Computed values

Formula	Case	Theory	Remark	Result
gaseous FeH(CO)2	name: dicarbonylhydridoiron	PBE0-D3(BJ)//ωB97X-D3(BJ)	not checked against measurements; a ground state's spin is unsure; a structure keeps a stray imaginary mode	adiabatic ionization energy 7.45 eV
gaseous InH(SMe)	name: hydrido(methanethiolato)indium	ωB97M-V//ωB97X-D3(BJ)	not checked against measurements	adiabatic ionization energy 6.68 eV
gaseous SnCl3(OiPr)	name: trichloro(isopropoxo)tin	r2SCAN-D4//ωB97X-D3(BJ)	not checked against measurements; the ion is at best metastable	adiabatic ionization energy 9.38 eV
gaseous CFCl3	name: trichlorofluoromethane	ωB97M-V//ωB97X-D3(BJ)	not checked against measurements	adiabatic ionization potential (cation consists of loosely bound fragments) 11.15 eV; AEA (highly stretched anion) 0.82 eV; vertical detachment energy of the anion (strongly elongated geometry) 2.95 eV
gaseous GaCl2(NHtBu)	name: (tert-butylamido)dichlorogallium	B2GP-PLYP-D3(BJ)//ωB97X-D3(BJ)	not checked against measurements; the ion is at best metastable	adiabatic ionization energy 8.67 eV
gaseous [CuI]2	name: copper monoiodide dimer	ωB97M-V//ωB97X-D3(BJ)	not checked against measurements	adiabatic ionization energy 8.72 eV; adiabatic electron affinity (rearranged anion) 1.30 eV
gaseous FeCp(SiH3)	name: (cyclopentadienyl)(silyl)iron	ωB97M-V//ωB97X-D3(BJ)	not checked against measurements	adiabatic ionization potential with rearrangement of the cation 7.16 eV
gaseous GaHMeCl	name: chlorohydrido(methyl)gallium	CCSD(T)//ωB97X-D3(BJ)	not checked against measurements	adiabatic ionization energy 9.87 eV; adiabatic electron affinity EA_ad 0.54 eV; vertical detachment energy (VDE) of the anion 1.56 eV
gaseous CuCl(PMe3)	name: chloro(trimethylphosphine)copper	B2GP-PLYP-D3(BJ)//ωB97X-D3(BJ)	not checked against measurements; the double hybrid and the other functionals disagree	adiabatic ionization energy 9.26 eV
gaseous CrO	name: chromium monoxide	ωB97M-V//ωB97X-D3(BJ)	-	adiabatic ionization energy 8.01 eV
gaseous Zr(OMe)3(CO)	name: carbonyltrimethoxozirconium	ωB97M-V//ωB97X-D3(BJ)	not checked against measurements	adiabatic ionization energy 5.43 eV
gaseous CF2I	name: difluoroiodomethyl radical	ωB97M-V//ωB97X-D3(BJ)	-	adiabatic ionization energy 8.02 eV
gaseous ZrI2	name: zirconium diiodide	CCSD(T)//ωB97X-D3(BJ)	not checked against measurements	adiabatic ionization energy 7.01 eV
gaseous W(SiMe3)F4	name: tetrafluoro(trimethylsilyl)tungsten	ωB97M-V//ωB97X-D3(BJ)	not checked against measurements; a ground state's spin is unsure	adiabatic ionization energy 7.71 eV
gaseous MoO2Cl(OEt)	name: chloro(ethoxo)dioxomolybdenum	ωB97M-V//ωB97X-D3(BJ)	not checked against measurements; the ion is at best metastable	adiabatic ionization energy 10.43 eV
gaseous GeHCl	name: chlorogermylene	B2GP-PLYP-D3(BJ)//ωB97X-D3(BJ)	not checked against measurements	adiabatic ionization energy 9.31 eV; vertical first electron affinity 1.07 eV; adiabatic electron affinity EA_ad 1.25 eV; vertical detachment energy (VDE) of the anion 1.37 eV
gaseous V(SH)2	name: bis(sulfanyl)vanadium	B2GP-PLYP-D3(BJ)//ωB97X-D3(BJ)	not checked against measurements; spin-contaminated	adiabatic ionization energy 8.05 eV
gaseous IO	name: iodine monoxide	ωB97M-V//ωB97X-D3(BJ)	-	adiabatic ionization energy 9.79 eV
gaseous C2H4	name: ethylene	r2SCAN-D4//ωB97X-D3(BJ)	-	adiabatic ionization energy 10.17 eV
gaseous AlMe2(NHMe)	name: dimethyl(methylamido)aluminium	PBE0-D3(BJ)//ωB97X-D3(BJ)	not checked against measurements	adiabatic ionization energy 8.07 eV
gaseous Ni(CO)3	name: tricarbonylnickel	PBE0-D3(BJ)//ωB97X-D3(BJ)	the double hybrid and the other functionals disagree	adiabatic ionization energy 7.85 eV
gaseous TiCl3(StBu)	name: (tert-butanethiolato)trichlorotitanium	ωB97M-V//ωB97X-D3(BJ)	not checked against measurements; the ion is at best metastable	adiabatic ionization energy 8.96 eV
gaseous NH2F	name: fluoroamine	B2GP-PLYP-D3(BJ)//ωB97X-D3(BJ)	not checked against measurements	adiabatic ionization energy 10.33 eV; adiabatic electron affinity (anion is a weakly bound complex of fragments) 1.37 eV; VDE of the anionic complex of weakly interacting fragments 4.19 eV
gaseous GaMe(NH2)2	name: diamido(methyl)gallium	ωB97M-V//ωB97X-D3(BJ)	not checked against measurements	adiabatic ionization energy 8.66 eV
gaseous CFBrI	name: bromofluoroiodomethyl radical	B2GP-PLYP-D3(BJ)//ωB97X-D3(BJ)	-	adiabatic ionization energy 7.77 eV
gaseous Mo(CO)3(PH3)	name: tricarbonyl(phosphine)molybdenum	ωB97M-V//ωB97X-D3(BJ)	not checked against measurements; far from the other functionals	adiabatic ionization energy 7.22 eV
gaseous CH2OMe	name: methoxymethyl radical	ωB97M-V//ωB97X-D3(BJ)	-	adiabatic ionization energy 6.94 eV
gaseous MgClBr	name: bromochloromagnesium	PBE0-D3(BJ)//ωB97X-D3(BJ)	not checked against measurements	adiabatic ionization energy 10.52 eV; vertical first electron affinity 0.60 eV; adiabatic electron affinity EA_ad 1.21 eV; vertical detachment energy (VDE) of the anion 1.96 eV
gaseous CuClBr	name: bromochlorocopper	PBE0-D3(BJ)//ωB97X-D3(BJ)	not checked against measurements	adiabatic ionization potential with rearrangement of the cation 10.28 eV
gaseous AsH2Cl	name: chloroarsine	CCSD(T)//ωB97X-D3(BJ)	not checked against measurements	adiabatic ionization energy 9.83 eV; adiabatic electron affinity EA_ad 0.84 eV; vertical detachment energy (VDE) of the anion 2.24 eV
gaseous GaF2(NCMe)	name: (acetonitrile)difluorogallium	ωB97M-V//ωB97X-D3(BJ)	not checked against measurements	adiabatic ionization energy 6.74 eV
gaseous ZnEtI	name: ethyliodozinc	PBE0-D3(BJ)//ωB97X-D3(BJ)	not checked against measurements	adiabatic ionization energy 8.97 eV; adiabatic electron affinity EA_ad 0.47 eV